First-principles data

single interstitial Mo atom in a-Zn$_2$SiO$_4$, charge state q = 0, arithmetic mean over cells / PBEsol on r2SCAN geometries (remark: not checked against measurements; a learned potential made the glass; charge or spin leaves the guest in some cells; an electronic state is unsure; a saddle is unconfirmed; a lower path may be missing) / barrier for 10 Å migration out of its deepest site 2.87 eV
extra Ti atom in organosilicate glass (SiCOH) with one methyl group to each Si, charge state q = +1, arithmetic mean over cells / r2SCAN+rVV10 on r2SCAN geometries (remark: not checked against measurements; the glass is a bond-switching model; a saddle is unconfirmed; an electronic state is unsure; a lower path may be missing) / barrier for 10 Å migration out of its deepest site 1.97 eV
an extra Ca atom in amorphous LaAlO3, charge +2, mean over cells / PBEsol on r2SCAN geometries (remark: not checked against measurements; a learned potential made the glass) / barrier for 10 Å migration out of its deepest site 2.77 eV
single interstitial Ag atom in a-ZrSiO$_4$, charge state q = +1, arithmetic mean over cells / HSE06 on r2SCAN geometries (remark: not checked against measurements; a learned potential made the glass) / barrier for 10 Å migration out of its deepest site 1.66 eV
Si-rich a-SiN:H (13% H) containing one added Co atom, charge state q = 0, arithmetic mean over cells / r²SCAN (remark: not checked against measurements; the glass is a bond-switching model; charge or spin leaves the guest in some cells; an electronic state is unsure; a lower path may be missing) / barrier for 10 Å migration out of its deepest site 2.46 eV
single interstitial Ni atom in a-Ta$_3$N$_5$, charge state q = 0, arithmetic mean over cells / r²SCAN (remark: not checked against measurements; a learned potential made the glass; charge or spin leaves the guest in some cells; an electronic state is unsure) / barrier for 10 Å migration out of its deepest site 1.56 eV
single interstitial Pt atom in a-HfO$_2$, charge state q = 0, arithmetic mean over cells / HSE06 on r2SCAN geometries (remark: not checked against measurements; a learned potential made the glass; a lower path may be missing) / barrier for 10 Å migration out of its deepest site 3.14 eV
an extra Be atom in organosilicate glass (SiCOH) with CH2 as a quarter of its bridges, charge 0, mean over cells / r2SCAN+rVV10 on r2SCAN geometries (remark: not checked against measurements; the glass is a bond-switching model; charge or spin leaves the guest in some cells; a lower path may be missing) / barrier for 10 Å migration out of its deepest site 2.91 eV